Simulation summary

HSE06 on r2SCAN geometries gives the recoil ejection of Cl from the surface of hydrogen-terminated silicon (100)-(2×1) with singly capped dimer atoms, modified by adding 3.4 × 10¹⁴ cm⁻² of HCl (kick along the outward normal to the Cl atom, which has 1 Cl-Si bond to the surface and is outermost, 1.18 nm² cell at 0 K) (remark: the same calculation in r2SCAN missed its lab check on differences between elements' cohesive energies) a frozen-atom removal energy (to take neutral Cl far away with every atom frozen) of 4.46 eV.